1. C19H14F6N2 (No. 2), at a pressure of 1.5 GPa: MGGAC theoretical smallest direct gap 2.067 eV